Simulation summary

At the PBEsol level, monoclinic Co5 Fe7 Ni2 [P2/m] ((001) biaxial strain, ε_∥ = +2%, ε_⊥ = 0) shows a magnetic moment per atom of 2.07 μ_B/atom.